As2B4InP3 in I-4m2, no. 119 by PBEsol → electronic density of states near the Fermi level (within about 0.2 eV) 0.269 states/eV per atom
Bi2S6Sr in P-31m, no. 162 by PBEsol → electronic density of states near the Fermi level (within about 0.2 eV) 0.449 states/eV per atom